## LaCuOS in P4/nmm
r2SCAN results
D_calc: 6.15 g/cm^3
energy relative to the most stable decomposition products: -21 meV atom⁻¹
energy of cohesion: 5.67 eV per atom
experiment: density 6.14 g/cm³ (measured density)

## rhombohedral Bi2Te3 in R-3m
r2SCAN+rVV10 results
D_calc: 7.59 g/cm^3
energy of cohesion: 2.79 eV per atom
experiment: density 7.73 g/cm³ (tetradymite), cohesive energy 2.34 eV per atom (heats of formation)

## Al2CN2Ti4V in R3m, No. 160
r2SCAN results
D_calc: 4.59 g/cm^3
energy relative to the most stable decomposition products: 3 meV atom⁻¹
energy of cohesion: 5.97 eV per atom
DOS(EF): 0.45 per eV per atom

## Al2CaS4 in Imma, No. 74
r2SCAN results
D_calc: 2.59 g/cm^3
energy relative to the most stable decomposition products: 191 meV atom⁻¹
energy of cohesion: 4.46 eV per atom

## Ag4Al4Y3 in Immm, No. 71
r2SCAN results
D_calc: 5.88 g/cm^3
energy relative to the most stable decomposition products: 57 meV atom⁻¹
energy of cohesion: 3.87 eV per atom
DOS(EF): 0.48 per eV per atom

## HfNi2Sb in P63/mmc, No. 194
r2SCAN+rVV10 results
D_calc: 11.27 g/cm^3
energy relative to the most stable decomposition products: 32 meV atom⁻¹
energy of cohesion: 5.38 eV per atom
DOS(EF): 0.66 per eV per atom

## C8F8 in I41/a, No. 88
r2SCAN+rVV10 results
D_calc: 2.18 g/cm^3
energy relative to the most stable decomposition products: 330 meV atom⁻¹
energy of cohesion: 5.24 eV per atom
experiment: C8F8 (phase not stated): density 2.7 g/cm³

## Cd2SiTe4 in I-42m, No. 121
r2SCAN results
D_calc: 5.18 g/cm^3
energy relative to the most stable decomposition products: 15 meV atom⁻¹
energy of cohesion: 2.62 eV per atom

## calcite-type BO3Ti in R-3c, No. 167
r2SCAN+rVV10 results
D_calc: 3.80 g/cm^3
energy relative to the most stable decomposition products: 31 meV atom⁻¹
energy of cohesion: 6.86 eV per atom

## ordered Mg0.5Cd0.5Se in I-42d, No. 122
r2SCAN+rVV10 results
D_calc: 4.50 g/cm^3
energy relative to the most stable decomposition products: 13 meV atom⁻¹
energy of cohesion: 3.22 eV per atom

## Tl4V2O7 in P-3m1
r2SCAN results
D_calc: 7.20 g/cm^3
energy relative to the most stable decomposition products: -17 meV atom⁻¹
energy of cohesion: 4.74 eV per atom
experiment: Tl4V2O7 (phase not stated): density 8.21 g/cm³ (292 K)

## rock-salt AsIn in Fm-3m, No. 225
r2SCAN+rVV10 results
D_calc: 6.96 g/cm^3
energy relative to the most stable decomposition products: 196 meV atom⁻¹
energy of cohesion: 3.02 eV per atom
DOS(EF): 0.57 per eV per atom
experiment: AsIn (phase not stated): density 5.67 g/cm³ (single crystal, 4 K); AsIn (zinc blende, F-43m): cohesive energy 549 kJ/mol

## D03 LaMg3, no spin
r2SCAN+rVV10 results
D_calc: 3.36 g/cm^3
energy of cohesion: 2.57 eV per atom
DOS(EF): 0.468 per eV per atom

## Ag8Cu8Se32Sn8Zn7Zr in I-4, No. 82
r2SCAN+rVV10 results
D_calc: 5.69 g/cm^3
energy relative to the most stable decomposition products: 61 meV atom⁻¹
energy of cohesion: 3.41 eV per atom
DOS(EF): 0.13 per eV per atom

## Ir4SiZn3 in Im-3m, No. 229
r2SCAN results
D_calc: 15.51 g/cm^3
energy of cohesion: 5.04 eV per atom
DOS(EF): 0.23 per eV per atom

## CaCuSi2 in P21/m, No. 11
r2SCAN results
D_calc: 3.77 g/cm^3
energy relative to the most stable decomposition products: 34 meV atom⁻¹
energy of cohesion: 4.26 eV per atom
DOS(EF): 0.17 per eV per atom

## AgZn2AlSe4 in I-4
r2SCAN results
D_calc: 5.11 g/cm^3
energy relative to the most stable decomposition products: 21 meV atom⁻¹
energy of cohesion: 3.21 eV per atom

## Y2Zr3Ge4 in Pnma
r2SCAN results
D_calc: 6.50 g/cm^3
energy relative to the most stable decomposition products: 9 meV atom⁻¹
energy of cohesion: 5.51 eV per atom
DOS(EF): 0.56 per eV per atom

## chalcopyrite As2MgSn in I-42d, No. 122
r2SCAN results
D_calc: 4.40 g/cm^3
energy relative to the most stable decomposition products: -40 meV atom⁻¹
energy of cohesion: 3.09 eV per atom

## CaN3Ti2 in P-3m1, No. 164
revTPSS results
D_calc: 4.57 g/cm^3
DOS(EF): 0.28 per eV per atom

## Pd5Zn2As in Pbam
r2SCAN results
D_calc: 10.47 g/cm^3
energy relative to the most stable decomposition products: 0 meV atom⁻¹
energy of cohesion: 3.77 eV per atom
DOS(EF): 0.34 per eV per atom

## La8Ga7RhO24 in P-1
HSE06 results
D_calc: 7.30 g/cm^3
energy relative to the most stable decomposition products: 12 meV atom⁻¹

## CuBC4N4 in P-43m
r2SCAN results
D_calc: 1.90 g/cm^3
energy relative to the most stable decomposition products: 493 meV atom⁻¹
energy of cohesion: 5.75 eV per atom
experiment: density 1.94 g/cm³ (experimental density, not X-ray)

## Al8O28PdSi7 in P1, No. 1
r2SCAN results
D_calc: 3.43 g/cm^3
energy relative to the most stable decomposition products: 87 meV atom⁻¹
energy of cohesion: 6.19 eV per atom